Simulation summary

SG4 run on TaCoNiSi3 [R3m] (remark: doubtful: the average over energy may be far from the value at the Fermi level itself, and can even change the other way) finished: average DOS within approximately ±0.4 eV of the Fermi level = 0.271 states/eV per atom